First-principles data

1. gaseous CoOCl2, name: dichlorooxocobalt: binary-encounter-Bethe (BEB) theory on Hartree-Fock orbitals with an ωB97M-V threshold (remark: not checked against measurements; Hartree-Fock's electronic state may differ from DFT's) maximum total electron ionization cross section σ_max 9.40 Å², electron energy E_max at peak ionization cross section 82 eV
2. gaseous ZnCl(NSi2H6), name: chloro(disilylamido)zinc: binary-encounter-Bethe (BEB) theory on Hartree-Fock orbitals with an ωB97M-V threshold (remark: not checked against measurements) maximum total electron ionization cross section σ_max 15.1 Å², electron energy E_max at peak ionization cross section 72 eV
3. gaseous MoClBr, name: bromochloromolybdenum: binary-encounter-Bethe (BEB) theory on Hartree-Fock orbitals with an ωB97M-V threshold (remark: not checked against measurements; Hartree-Fock's electronic state may differ from DFT's) maximum total electron ionization cross section σ_max 11.9 Å², electron energy E_max at peak ionization cross section 67 eV
4. gaseous Li(O2CH), name: (formato)lithium: binary-encounter-Bethe (BEB) theory on Hartree-Fock orbitals with an ωB97M-V threshold (remark: not checked against measurements) maximum total electron ionization cross section σ_max 6.15 Å², electron energy E_max at peak ionization cross section 90 eV
5. gaseous MoCl2(NCMe), name: (acetonitrile)dichloromolybdenum: binary-encounter-Bethe (BEB) theory on Hartree-Fock orbitals with an ωB97M-V threshold (remark: not checked against measurements; Hartree-Fock's electronic state may differ from DFT's) maximum total electron ionization cross section σ_max 16.0 Å², electron energy E_max at peak ionization cross section 76 eV
6. gaseous CF2=C=CF2, name: tetrafluoroallene: binary-encounter-Bethe (BEB) theory on Hartree-Fock orbitals with an ωB97M-V threshold maximum total electron ionization cross section σ_max 8.26 Å²
7. gaseous GeMe3(OiPr), name: isopropoxytrimethylgermane: binary-encounter-Bethe (BEB) theory on Hartree-Fock orbitals with an ωB97M-V threshold (remark: not checked against measurements) maximum total electron ionization cross section σ_max 21.3 Å², electron energy E_max at peak ionization cross section 76 eV
8. gaseous HfH2F2, name: difluorodihydridohafnium: binary-encounter-Bethe (BEB) theory on Hartree-Fock orbitals with an ωB97M-V threshold (remark: not checked against measurements; Hartree-Fock's electronic state may differ from DFT's) maximum total electron ionization cross section σ_max 6.30 Å², electron energy E_max at peak ionization cross section 92 eV